We ran LDA on Mg2CoZn2Cd (space group C2/m) and found that its average DOS within approximately ±0.2 eV of the Fermi level is 0.579 states/eV per atom and its highest spin moment of any atom is 0.029 μB.
When ZrSnO4 (space group I41/a) is calculated with LDA (remark: doubtful: it includes the strain energy of another functional's geometry), the ΔH_f is -2.85 eV/atom.
We ran PET-OMat-S (machine-learned potential) on Cu4Ni (space group I4/m, tetragonal) and found that its mean atomic volume is 11.5 A^3/atom.
When AgNi2Fe (space group R-3m, rhombohedral) is calculated with PBEsol, the total magnetic moment per atom is 0.96 μB/atom.
When NbSb4 (space group C2/c, monoclinic) is calculated with r2SCAN, the B_0 is 67 GPa.
We ran HISS on HfSc2SrO6 (space group R3, rhombohedral) and found that its computed E_g is 7.19 eV.
We ran LDA on Al2CO (space group R-3m, rhombohedral) (remark: doubtful: it includes the strain energy of another functional's geometry) and found that its ΔH_f is -1.44 eV/atom.
We ran HISS on WCoCu (space group Imm2) and found that its average DOS within approximately ±0.2 eV of the Fermi level is 0.382 states/eV per atom and its mean Fermi speed is 6.024 10⁵ m/s.